Simulation summary

crystal, space group, functional, heat of formation [eV/atom]
Ba3Au4Cu2 intermetallic, "C2/m, #12", PET-OMAD-S (machine-learned potential), -0.45